First-principles data

HSE06 on r²SCAN geometries gives a Zn atom (bonded to 4 O at 1.95 to 2.03 Å) in a-In–Ga–Zn–O with cation ratio In:Ga:Zn = 1:1:4 (defect-free, melt-quenched sample 1) (remark: such values missed their lab check; a learned potential made the glass; the sign means little, as η is near 1) a ⁶⁷Zn NMR quadrupolar coupling parameter C_Q of -16.8 MHz.
r2SCAN predicts that an O atom (bonded to 2 In and 1 Zn; 3.07 Å from the defect) at an O vacancy (charge 0; the missing O was bonded to 3 In and 1 Zn; nearest metals In at 1.2 Å, Zn at 2.1 Å, In at 2.3 Å, In at 3.1 Å and In at 3.2 Å) in amorphous In-Zn oxide (In:Zn = 1:2) (remark: such values missed their lab check; a learned potential made the glass; the structure isn't a minimum in HSE06) has a ¹⁷O quadrupolar coupling constant C_Q of -3.43 MHz and a quadrupolar asymmetry parameter ηQ of 0.64.
optB88-vdW//rev-vdW-DF2 predicts that the reaction cyclo[CCCH2CHCHCHCH2CH]* + O* → cyclo[CCCH2CHCHCCH2CH]* + OH* on Rh(111) (remark: the same calculation in rev-vdW-DF2 missed its lab check) has an Ea relative to separately adsorbed reactants of 1.52 eV.
r²SCAN+rVV10 predicts that a surface F atom (bonded to 2 Hf; level with the surface's top heavy atom; one of 4 alike) of fluorinated monoclinic HfO2(001), with 7.6 bridging F per nm² (remark: one of several forms of this termination; the surface is metastable, as it has a lower form) has a smallest bonded F–Hf distance of 2.09 angstrom and a F-Hf bond length (max) of 2.12 angstrom.
a collision-limit estimate on CCSD(T)//PBE0-D3(BJ) predicts that the gas-phase reaction Rh(MeCp)(chd) → Rh(MeCp) + chd (chd: 1,3-cyclohexadiene) (remark: not checked against measurements) has an upper limit of log10 k∞ (k∞ in s⁻¹) at 200 °C of -19.2, an upper limit of log10 k∞ (k∞ in s⁻¹) at 300 °C of -12.2 and an upper limit of log10 k∞ (k∞ in s⁻¹) at 400 °C of -7.3.
DD-PBE0 on HSE06 geometries gives a complex of substitutional B on the Si site and substitutional B on the Si site in 4H-SiC (4H polytype, charge -1, spin 1/2, on the hexagonal site of Si and the hexagonal site of Si, about C1 symmetry, nucleus: C with 1 B at 1.67 Å and 2 Si at 1.87 Å, with the most spin) an A_iso(¹³C) of 62.0 MHz, a b(¹³C) (where A∥ = a + 2b) of 51.4 MHz and a Voronoi spin population of the atom of 0.567 electrons.
r²SCAN with semicore states gives a Ga atom (bonded to 4 O at 1.79 to 1.94 Å) in amorphous InGaZnO4 (defect-free, quenched sample 5) (remark: such values missed their lab check; a learned potential made the glass) a ⁷¹Ga quadrupole coupling constant (C_Q) of 27.1 MHz.
r2SCAN gives substitutional Cl on Ru sites at the RuAl(110)/TaN(0001) interface (WC-type TaN, Ta-terminated) (one solute atom per 1.51 nm², with TaN strained 1.6% and -0.5% to fit a 6:10 surface-cell match at 24.7° rotation) (remark: not checked against measurements; an idealized interface, with no sites tried inside the TaN; the host has moments that may be an artifact; the conductor would break within itself first) an E_seg^FS, substitutional solute from bulk RuAl to the RuAl fracture surface (negative = bound) of -4.66 eV.
r²SCAN+rVV10 predicts that polar o-HfO₂ with 18.8% of the cations replaced by Sc and 4.69% of the O sites left vacant as compensation (zero stress, single Hf₂₆Sc₆O₆₁ SQS cell, homogeneous polarization switching with polar and spacer layers interchanged) (remark: not checked against measurements; the polar phase is strongly distorted; a more distorted form of the stress-free polar phase is lower) has a barrier height for polarization switching of 47.9 meV per formula unit, an energy of the polarization-reversed state with respect to the starting state, for a fixed dopant arrangement of 46.2 meV per formula unit and a half the switched polarization along c of 37.7 μC/cm².
PBEsol + harmonic transition-state theory on rescaled r²SCAN geometries and vibrations predicts that interstitial O diffusion in Al₃Sc (Pm-3m, #221) (remark: not checked against measurements) has a log10 of the diffusion coefficient in m²/s at 100 °C of -12.3, a log10 of the diffusion coefficient in m²/s at 400 °C of -9.7, a log10 of the diffusion coefficient in m²/s at 800 °C of -8.5, a diffusion Ea (local Arrhenius slope, 400 °C) of 0.42 eV and a common logarithm of the diffusion frequency factor D₀ in m²/s at 400 °C of -6.5.
PBEsol ΔSCF on r²SCAN+rVV10 geometries gives an O atom (bonded to H and C, and to Ir of the surface) of intact adsorbed CF3COOH on Ir(111)-(2×2)-O (θ = 1/4, fcc sites) (θ = 0.98 nm⁻²) (remark: its lab check passed, but had no case like this; at best metastable, as a reacted form is lower; a bond of the surface opens) an O 1s binding energy (referenced to the Fermi level, calibrated to one measured line) of 531.56 eV.
r2SCAN predicts that the Sb_Si substitutional defect at the (114) symmetric [1-10]-tilt grain boundary in C11b WSi₂ (on a Si site at a distance of 3.1 Å from the grain boundary plane, 1 solute atom per 0.82 nm² of boundary) (remark: not checked against measurements) has a ΔE_seg from a substitutional site in bulk WSi₂ (negative = attractive) of -0.26 eV.
rev-vdW-DF2 gives COOH adsorbed on Ru(0001) precovered with 1.9 (Cp) per nm² (1.59 nm² cell) (remark: this method missed its lab check on clean surfaces; the clean surface's cell may differ in width) an E_ads − E_ads(clean surface), positive if weaker of -0.09 eV.
r2SCAN predicts that an O atom (bonded to 1 In, 1 Ga and 1 Zn; 2.94 Å from the defect) at interstitial H (charge -1; as H on metal; nearest metals Ga at 1.6 Å, Ga at 2.4 Å, Zn at 2.4 Å, Ga at 2.8 Å and Zn at 2.9 Å) in a-In–Ga–Zn–O with cation ratio In:Ga:Zn = 1:3:2 (remark: not checked against measurements; a learned potential made the glass; usually not the lowest form at this charge; includes a lasting rearrangement of the glass; without the cell's charged background, about 0.2 eV higher per unit of positive charge; with the core hole its sign may differ) has a ΔEB(O 1s, initial state) with respect to the pristine-film O average of -0.17 eV and an initial-state ΔBE(O 1s) vs. the same atom without the defect of -0.11 eV.
r²SCAN ΔSCF on r²SCAN+rVV10 geometries predicts that a C atom (in C2H5O2; bonded to H, 2 O and C) of reacted acetic acid (turned into C2H5O2 (with H from the slab, on Si)) on H-terminated Si(110) (one H per top-layer Si atom) (θ = 0.80 nm⁻²) (remark: not checked against measurements; other products may be lower) has a C 1s core-level shift (CLS) from the line of C with bonds to 2 O and to C in gas-phase AcOH of -2.64 eV, an initial-state C 1s CLS vs. C with 2 O and one C as nearest neighbors in AcOH vapor of -0.45 eV and a final-state contribution to the C 1s core-level shift relative to C bonded to 2 O and C in gas-phase AcOH of -2.19 eV.
transition-state theory on optB88-vdW//r²SCAN+rVV10 (no better than guessing on published processes) predicts that the initial uptake of tetrakis(ethylmethylamido)hafnium after the inhibitor (dimethylamino)trimethylsilane (100 Pa; a full layer wherever it stays) on clean tungsten (110) versus OH-terminated amorphous SiO₂ (4.1 OH/nm²) (precursor supplied at 10 Pa) (remark: r2SCAN+rVV10 missed its lab check on sticking probabilities; first steps on ideal surfaces, not a film's selectivity; one patch of a glass that a learned potential made; the slab has a lower form; this approach missed its lab check on selectivity; uptake on SiO2 may be too high; uptake on W(110) may be too high) has a base-10 logarithm of the uptake rate on W(110) relative to SiO₂ at 150 °C of 8.2 and a base-10 logarithm of the uptake rate on W(110) relative to SiO₂ at 250 °C of 6.7.